ilmenite-type zinc metastannate in R-3, no. 148, (0001) slab, t_film = 9.5 Å | PBE | electron affinity 4.92 eV
Mo1 S1 Se1 in P-3m1, no. 164, two-dimensional crystal, 1-layer-thick film | HSE06@PBE (remark: doubtful) | electron affinity 3.91 eV
LiMgN, (101) film, about 12 Å thick, with Cu for the outermost Li | rev-vdW-DF2 | electron affinity 2.55 eV
cuprite-type silver oxide, (111) slab, t_film = 10.9 Å | r²SCAN | electron affinity 4.43 eV
alpha-sodium metavanadate, (001) slab, t_film = 8.3 Å | PBEsol | electron affinity 4.23 eV
zinc silicon nitride in R3m, no. 160, (11-20) slab, t_film = 9.2 Å | LDA | electron affinity 4.26 eV
Al1 As1 Ga1 N1 in P3m1, no. 156, (11-20) slab, t_film = 7.1 Å | LDA+SOC | electron affinity 4.70 eV
bismuth telluride in R-3m, no. 166, two-dimensional crystal, 2 layers thick | PBE+D3(BJ) | electron affinity 4.40 eV; vs experiment: Bi2Te3 (R-3m): electron affinity 5.2 eV
Ge1 N2 Sn1 in Ima2, no. 46, (010) slab, t_film = 7.8 Å | PBE | electron affinity 3.46 eV
boron nitride in P-6m2, no. 187, two-dimensional crystal, 1-layer-thick film | SCAN | electron affinity 0.84 eV; vs experiment: BN (cubic, F-43m): electron affinity -0.3 eV
rutile TiO2 in P42/mnm, (110) surface, 6.5 Å film | PBE0+D3(BJ)-ATM | electron affinity 4.19 eV; vs experiment: TiO2 (rutile, P42/mnm): electron affinity 4 eV
Mg3SSe2 in P-3m1, (10-10) surface, 6.6 Å film | HSE06@PBE | electron affinity 3.15 eV